First-principles data

PET-OMAD-S (machine-learned potential) gives HfTe₄ (space group P4/mcc, #124) a single-crystal elastic constant C44 of 14.17 GPa, a Poisson's ratio (Voigt–Reuss–Hill average) of 0.210, an isotropic aggregate VP of 2.961 km/s, an aggregate shear-wave velocity VS of 1.793 km/s and a θD from elastic constants of 188.5 K.